Compound	System	Functional	Remark	O 1s BE shift (initial state only) vs. mean O BE of the defect-free film [eV]	ΔEB(O 1s, initial state) with respect to the same site in the defect-free cell [eV]
low-density amorphous structure of InGaZnO4 at 5.53 grams per cubic centimetre	O atom (bonded to 2 Ga; to 2 Ga and 1 Zn without the defect; 2.57 Å from the defect) at an O vacancy (charge +2; the missing O was bonded to 1 In, 2 Ga and 1 Zn; nearest metals In at 2.4 Å, Ga at 2.5 Å, Zn at 2.5 Å, Ga at 2.7 Å and Ga at 3.3 Å)	DFT-r2SCAN	not checked against measurements; a learned potential made the glass; without the cell's charged background, about 0.2 eV higher per unit of positive charge; with the core hole its sign may differ	-0.35	-0.35